DFT results

formula; system; theory; remark; result
methylated amorphous SiO2 with 2.8 × 10¹⁴ Si-CH3/cm² and 1.4 × 10¹⁴ OH/cm² (SiOCH model); "reaction O-[C3H9Si]* + RuCp2 → O-Ru(C5H5)* + [C3H9Si]C5H5 (RuCp2 = bis(cyclopentadienyl)ruthenium) at a full inhibitor layer of (dimethylamino)trimethylsilane (bound by SiMe3(NMe2) + H* → SiC3H9* + C2H7N; 0.7 per nm²), 1.45 nm² cell, gas at 10 Pa"; transition-state theory on HSE06-D3(BJ)//r²SCAN+rVV10; "not checked against measurements; a higher saddle may lie on the way; from a constrained structure, not a true saddle; one patch of a glass that a learned potential made; the slab may have a lower form; with estimated vibrations"; "log10(net TOF / s⁻¹) at 150 °C, without competing reactions -38.0; log10(net TOF / s⁻¹) at 250 °C, without competing reactions -30.8; log10(net TOF / s⁻¹) at 350 °C, without competing reactions -25.9"
the gas-phase reaction AlH2F → AlH2 + F; -; RPBE//PBE0-D3(BJ); not checked against measurements; heat of reaction, ΔH, at 298 K 629.6 kJ/mol
amorphous Ga2O3; Ga atom (bonded to 4 O at 1.85 to 1.93 Å), defect-free, quenched sample 3; DFT-r2SCAN; "such values missed their lab check; a learned potential made the glass"; "⁷¹Ga NMR quadrupolar coupling parameter C_Q 24.8 MHz; EFG tensor asymmetry 0.61"
t-ZrO2:Sr (P42/nmc) with 6.25% Sr on the cation sublattice and 3.12% charge-compensating V_O on the O sublattice; clamped to the polar phase's (111) plane at 0% biaxial strain, in its own lowest orientation, one quasi-random Zr30Sr2O62 cell; DFT (LDA); the same calculation in r2SCAN+rVV10 missed its lab check; "orientationally averaged static dielectric constant, clamped cell 36.3; clamped static out-of-plane κ for a fourfold axis about 55° to the film normal 31.9; smallest principal static relative permittivity, strain-clamped 24.7; intermediate principal static dielectric constant (strain-clamped) 40.4; greatest principal value of the static relative permittivity tensor at zero strain change 43.9"
amorphous In-Zn oxide (In:Zn = 1:1); "O atom (bonded to 1 In and 2 Zn; 3.90 Å from the defect) at interstitial H (charge +1; as a hydroxyl; nearest metals In at 2.5 Å, In at 2.7 Å, In at 2.7 Å, Zn at 2.8 Å and Zn at 2.9 Å)"; LAK on r²SCAN geometries; "such values missed their lab check; a learned potential made the glass; includes a lasting rearrangement of the glass; the sign means little, as η is near 1"; ¹⁷O C_Q 2.70 MHz
Al occupying Ni sites at an asymmetric grain boundary in CsCl-type NiAl (Σ = 27, misorientation 35.4°, boundary planes (1 -4 1) and (-11 -4 5)); lowest arrangement found, 1.92 antisite atoms per nm²; r²SCAN + Landauer transport; this method missed its lab check on pure metals' clean boundaries; "RA product 0.678 fΩ m²; mean reflection coefficient for electrons arriving from the (1 -4 1) grain 40.1 %; mean reflection coefficient for electrons arriving from the (-11 -4 5) grain 41.5 %; Landauer G/A 0.6016 ×10¹⁵ S/m²"
the sublimation Sn2F4(s) → Sn2F4(g); molecules joined by long bonds, space group C2/c, 4 formula units per primitive cell; rev-vdW-DF2; "this method missed its lab check on differences between like compounds; this functional's sublimation energies depend on the pseudopotentials"; "magnitude of the static lattice energy (vibrations neglected) 172.7 kJ/mol; ΔH_subl at T = 298 K 169.4 kJ/mol; crystal dissociation energy into unrelaxed monomers 384.0 kJ/mol; monomer relaxation energy E(optimized) − E(crystal geometry) -211.3 kJ/mol"
pristine C54 TiSi2(001); O atom (bonded to H and C, and to Ti of the surface) of intact adsorbed EtCOOH, coverage 0.64 per nm²; r²SCAN ΔSCF on r²SCAN+rVV10 geometries; "not checked against measurements; the thin slab distorts; the surface is metastable, as it has a lower form; a bond of the surface opens"; "core-level O 1s binding-energy shift (relative to O bonded to H and C in gaseous EtCOOH, after adding the adsorbate-free surface's work function) -2.39 eV; initial-state part of the O 1s shift (relative to O bonded to H and C in gaseous EtCOOH, after adding the adsorbate-free surface's work function) 0.60 eV; final-state (screening) part of the O 1s shift (relative to O bonded to H and C in gaseous EtCOOH, after adding the adsorbate-free surface's work function) -2.99 eV"